## beta-carborundum, iron in an interstitial position (Fe_{i}), minimum-energy geometry along the jump path
r²SCAN results
remark: not checked against measurements
lowest principal elastic dipole moment at charge 0 (positive sign: defect expands the lattice): 11.8 eV
P2 (q = 0), elastic dipole tensor eigenvalue with P1 ≤ P2 ≤ P3 (positive for expansion): 14.5 eV
highest principal component of the elastic dipole tensor, P_max (charge state 0, positive for expansion of the host): 14.5 eV

## InGaZnO4 (indium gallium zinc oxide) (P2/m), aluminum–nitrogen complex (Al_{Ga}–N_{O}), ordered cations, ground-state configuration in each charge state
DD-r2SCAN results
remark: the pair may not be bound; the supercell may bias an open shell's anisotropy; not checked against measurements
lowest principal elastic dipole moment at charge 0 (positive sign: defect expands the lattice): -1.9 eV
P2 (q = 0), elastic dipole tensor eigenvalue with P1 ≤ P2 ≤ P3 (positive for expansion): -0.8 eV
highest principal component of the elastic dipole tensor, P_max (charge state 0, positive for expansion of the host): -0.4 eV

## wurtzite zinc monoxide, magnesium in an interstitial position (Mg_{i}), minimum-energy geometry along the jump path
r²SCAN results
remark: a rival form or path lies close; not checked against measurements
lowest eigenvalue of the elastic dipole tensor in charge state +2, with the Fermi level at the VBM (positive for lattice expansion): 8.1 eV
elastic dipole P_mid (intermediate eigenvalue, positive for outward expansion of the crystal), charge +2, EF = VBM: 12.9 eV
elastic dipole tensor, max. principal value (q = +2, EF at VBM, > 0 for expansion): 12.9 eV

## wurtzite gallium mononitride, gallium–nitrogen divacancy (Vac_{Ga}–Vac_{N}), lowest formation energy configuration for each q
DD-r2SCAN results
remark: not checked against measurements
lowest eigenvalue of the elastic dipole tensor in charge state -2, with the Fermi level at the VBM (positive for lattice expansion): -5.5 eV
elastic dipole P_mid (intermediate eigenvalue, positive for outward expansion of the crystal), charge -2, EF = VBM: -5.5 eV
elastic dipole tensor, max. principal value (q = -2, EF at VBM, > 0 for expansion): 2.7 eV

## α-quartz SiO2 (P3221), C on Si's site, in its lowest form at each charge
r²SCAN results
remark: the supercell may bias an open shell's anisotropy; not checked against measurements
lowest eigenvalue of the elastic dipole tensor in charge state +1, with the Fermi level at the VBM (positive for lattice expansion): -6.6 eV
elastic dipole P_mid (intermediate eigenvalue, positive for outward expansion of the crystal), charge +1, EF = VBM: -5.3 eV
elastic dipole tensor, max. principal value (q = +1, EF at VBM, > 0 for expansion): 2.6 eV

## o-hafnium(IV) oxide (Pca21), carbon–vacancy complex (C_{O}–Vac_{O}), lowest formation energy configuration for each q
r²SCAN results
remark: not checked against measurements
lowest principal elastic dipole moment at charge 0 (positive sign: defect expands the lattice): -4.4 eV
P2 (q = 0), elastic dipole tensor eigenvalue with P1 ≤ P2 ≤ P3 (positive for expansion): 9.5 eV
highest principal component of the elastic dipole tensor, P_max (charge state 0, positive for expansion of the host): 15.2 eV

## HfZrO4 (hafnium zirconate) (Pc), platinum in an interstitial position (Pt_{i}), ordered alloy, at the energy minimum of the migration path
HSE results
remark: a rival form or path lies close; not checked against measurements
lowest eigenvalue of the elastic dipole tensor in charge state +2, with the Fermi level at the VBM (positive for lattice expansion): 20.7 eV
elastic dipole P_mid (intermediate eigenvalue, positive for outward expansion of the crystal), charge +2, EF = VBM: 23.6 eV
elastic dipole tensor, max. principal value (q = +2, EF at VBM, > 0 for expansion): 43.8 eV

## diamond cubic Si (Fd-3m), interstitial Y, in its lowest form at each charge
r²SCAN results
remark: the spin is unsure
lowest eigenvalue of the elastic dipole tensor in charge state +1, with the Fermi level at the VBM (positive for lattice expansion): 13.5 eV
elastic dipole P_mid (intermediate eigenvalue, positive for outward expansion of the crystal), charge +1, EF = VBM: 13.5 eV
elastic dipole tensor, max. principal value (q = +1, EF at VBM, > 0 for expansion): 15.9 eV

## β-gallium sesquioxide, fluorine–nitrogen complex (F_{O}–N_{O}), lowest formation energy configuration for each q
HSE results
remark: the supercell may bias an open shell's anisotropy; not checked against measurements
lowest eigenvalue of the elastic dipole tensor in charge state +1, with the Fermi level at the VBM (positive for lattice expansion): 2.2 eV
elastic dipole P_mid (intermediate eigenvalue, positive for outward expansion of the crystal), charge +1, EF = VBM: 3.7 eV
elastic dipole tensor, max. principal value (q = +1, EF at VBM, > 0 for expansion): 7.2 eV

## hexagonal lanthanum sesquioxide (P-3m1), oxygen self-interstitial (O_{i}), lowest formation energy configuration for each q
r²SCAN results
remark: not checked against measurements
lowest principal elastic dipole moment at charge 0 (positive sign: defect expands the lattice): 6.2 eV
P2 (q = 0), elastic dipole tensor eigenvalue with P1 ≤ P2 ≤ P3 (positive for expansion): 11.3 eV
highest principal component of the elastic dipole tensor, P_max (charge state 0, positive for expansion of the host): 15.0 eV

## diamond-cubic Ge (Fd-3m), Ru on Ge's site, in its lowest form at each charge
r²SCAN results
lowest eigenvalue of the elastic dipole tensor in charge state -1, with the Fermi level at the VBM (positive for lattice expansion): -1.7 eV
elastic dipole P_mid (intermediate eigenvalue, positive for outward expansion of the crystal), charge -1, EF = VBM: -1.0 eV
elastic dipole tensor, max. principal value (q = -1, EF at VBM, > 0 for expansion): 1.6 eV

## alpha-Al2O3 (R-3c), N on O's site next to a vacancy of O, in the lowest form on its migration path
HSE results
remark: a rival form or path lies close; not checked against measurements
lowest eigenvalue of the elastic dipole tensor in charge state -1, with the Fermi level at the VBM (positive for lattice expansion): -2.9 eV
elastic dipole P_mid (intermediate eigenvalue, positive for outward expansion of the crystal), charge -1, EF = VBM: 3.2 eV
elastic dipole tensor, max. principal value (q = -1, EF at VBM, > 0 for expansion): 8.6 eV

## L12 Al3Sc (Pm-3m), P on Al's site
RPBE results
remark: not checked against measurements
lowest principal elastic dipole moment (positive sign: defect expands the lattice): -2.7 eV
intermediate eigenvalue of the elastic dipole tensor (positive for lattice expansion): -2.7 eV
P1 (elastic dipole principal values ordered P1 ≥ P2 ≥ P3, positive for dilatation of the crystal): 2.0 eV

## sinoite (disilicon dinitride oxide), hydrogen in an interstitial position (H_{i}), minimum-energy geometry along the jump path
r²SCAN results
remark: a rival form or path lies close; not checked against measurements
lowest eigenvalue of the elastic dipole tensor in charge state +1, with the Fermi level at the VBM (positive for lattice expansion): -4.9 eV
elastic dipole P_mid (intermediate eigenvalue, positive for outward expansion of the crystal), charge +1, EF = VBM: -3.3 eV
elastic dipole tensor, max. principal value (q = +1, EF at VBM, > 0 for expansion): -2.3 eV

## cubic diamond (carbon), aluminum–hydrogen complex (Al_{C}–H_{i}), lowest formation energy configuration for each q
DD-r2SCAN results
lowest principal elastic dipole moment at charge 0 (positive sign: defect expands the lattice): 25.6 eV
P2 (q = 0), elastic dipole tensor eigenvalue with P1 ≤ P2 ≤ P3 (positive for expansion): 40.2 eV
highest principal component of the elastic dipole tensor, P_max (charge state 0, positive for expansion of the host): 42.0 eV

## zinc-blende GaAs (F-43m), O on As's site next to a vacancy of Ga, in its lowest form at each charge
r²SCAN results
lowest eigenvalue of the elastic dipole tensor in charge state -2, with the Fermi level at the VBM (positive for lattice expansion): -16.9 eV
elastic dipole P_mid (intermediate eigenvalue, positive for outward expansion of the crystal), charge -2, EF = VBM: -16.9 eV
elastic dipole tensor, max. principal value (q = -2, EF at VBM, > 0 for expansion): -8.5 eV

## beta-trisilicon tetranitride (P63/m), silicon-site tin (Sn_{Si}), lowest formation energy configuration for each q
r²SCAN results
remark: not checked against measurements
lowest eigenvalue of the elastic dipole tensor in charge state -2, with the Fermi level at the VBM (positive for lattice expansion): 8.6 eV
elastic dipole P_mid (intermediate eigenvalue, positive for outward expansion of the crystal), charge -2, EF = VBM: 9.4 eV
elastic dipole tensor, max. principal value (q = -2, EF at VBM, > 0 for expansion): 30.7 eV

## bixbyite In2O3 (Ia-3), F on O's site next to Si on In's site, in its lowest form at each charge
r²SCAN results
remark: not checked against measurements
lowest eigenvalue of the elastic dipole tensor in charge state +2, with the Fermi level at the VBM (positive for lattice expansion): -10.0 eV
elastic dipole P_mid (intermediate eigenvalue, positive for outward expansion of the crystal), charge +2, EF = VBM: -6.9 eV
elastic dipole tensor, max. principal value (q = +2, EF at VBM, > 0 for expansion): -3.3 eV

## wurtzite aluminium nitride, nitrogen-site germanium (Ge_{N}), lowest formation energy configuration for each q
DD-r2SCAN results
remark: not checked against measurements
lowest eigenvalue of the elastic dipole tensor in charge state -1, with the Fermi level at the VBM (positive for lattice expansion): 19.4 eV
elastic dipole P_mid (intermediate eigenvalue, positive for outward expansion of the crystal), charge -1, EF = VBM: 32.2 eV
elastic dipole tensor, max. principal value (q = -1, EF at VBM, > 0 for expansion): 32.2 eV

## monoclinic zirconium(IV) oxide, fluorine–nitrogen complex (F_{O}–N_{O}), lowest formation energy configuration for each q
HSEsol results
remark: not checked against measurements
lowest principal elastic dipole moment at charge 0 (positive sign: defect expands the lattice): 0.3 eV
P2 (q = 0), elastic dipole tensor eigenvalue with P1 ≤ P2 ≤ P3 (positive for expansion): 2.4 eV
highest principal component of the elastic dipole tensor, P_max (charge state 0, positive for expansion of the host): 5.3 eV

## anatase titanium(IV) oxide, nitrogen–hydrogen complex (N_{O}–H_{i}), lowest formation energy configuration for each q
r²SCAN results
remark: not checked against measurements
lowest principal elastic dipole moment at charge 0 (positive sign: defect expands the lattice): 1.3 eV
P2 (q = 0), elastic dipole tensor eigenvalue with P1 ≤ P2 ≤ P3 (positive for expansion): 3.0 eV
highest principal component of the elastic dipole tensor, P_max (charge state 0, positive for expansion of the host): 4.9 eV

## zinc-blende SiGe (F-43m), P on Ge's site next to P on Si's site, an ordered alloy, in its lowest form at each charge
r²SCAN results
remark: not checked against measurements
lowest principal elastic dipole moment at charge 0 (positive sign: defect expands the lattice): -7.0 eV
P2 (q = 0), elastic dipole tensor eigenvalue with P1 ≤ P2 ≤ P3 (positive for expansion): -7.0 eV
highest principal component of the elastic dipole tensor, P_max (charge state 0, positive for expansion of the host): 11.6 eV